crystal  space group  case  functional  result  observed
HgZnCd2Mg2Te6  No. 1  -  r2SCAN  mass density 5.375 g cm⁻³; average nearest-neighbor distance ⟨dNN⟩ 2.750 Å; length of lattice vector a 9.134 Å; b-axis lattice constant 9.145 Å; c-axis length 10.18 Å  -
AlInN2  No. 156  biaxial ε∥ = +1.5%, (0001) plane  r2SCAN+D3(BJ)  hole effective mass mh* harmonically averaged over directions 0.497 m0; elastic strain energy 5.842 meV atom⁻¹; average of the two in-plane principal stresses (tension taken as positive) 4.766 GPa  -
B3N2P  No. 156  -  PET-OMat-S (machine-learned potential)  lowest zone-centre optic mode frequency (negative when imaginary) 165.9 cm⁻¹  -
NiPdPtFe  No. 65  -  PBE  density of states within about 0.2 eV of the Fermi energy 1.039 states/eV per atom; spin polarization near the Fermi level -52.41 %; maximum local spin moment 3.037 μ_B  -
type-VIII clathrate Si  -  +3.6% [001] uniaxial strain  PBE  lowest zone-centre optic mode frequency (negative when imaginary) 118.1 cm⁻¹; mean high-frequency relative permittivity 12.22  unstrained Si (Fd-3m): electronic permittivity = 11.8 (square of refractive index, optical refractive index)
Ga2SrLi2  No. 139  -  PBEsol  length of lattice vector a 4.795 Å; c-axis length 9.287 Å; mass density 3.747 g cm⁻³; average nearest-neighbor distance ⟨dNN⟩ 2.690 Å  -
Sn2AuCu2Ag  No. 107  -  PBE  volume 19.2 Å3/atom  -
Ti2Zr3HfN6  No. 38  -  r2SCAN  enthalpy of formation -1.95 eV per atom  -